Formula & System & Theory & Remark & Result \\
\hline
a 3-atom Ta cluster on Cu(111) & lowest flat-lying form & r2SCAN+rVV10 & - & shortest Ta-Ta distance within the cluster 2.54 Å; shortest distance to a surface Cu atom 2.58 Å; net Bader charge on the cluster 1.24 e; net Hirshfeld spin moment on the cluster 0.9 μB; adhesion energy against the free cluster frozen in this shape (positive if bound) 8.63 eV \\
Ta_4 cluster on monolayer WS$_2$ & lowest-energy 3D or upright configuration & r2SCAN+rVV10 & the program warned about an electronic state & shortest Ta-Ta distance within the cluster 2.64 Å; shortest distance to a surface S atom 2.32 Å; net Bader charge on the cluster 2.58 e; net Hirshfeld spin moment on the cluster 0.1 μB; adhesion energy against the free cluster frozen in this shape (positive if bound) 5.34 eV \\
3-atom Ta cluster on TiN(111) capped by 1 ML O occupying the N sites of the following layer & energetically preferred flat adsorption geometry & r2SCAN+rVV10 & an idealized termination & shortest Ta-Ta distance within the cluster 2.51 Å; shortest distance to a surface O atom 1.95 Å; net Bader charge on the cluster 2.04 e; net Hirshfeld spin moment on the cluster 1.8 μB; adhesion energy against the free cluster frozen in this shape (positive if bound) 7.41 eV \\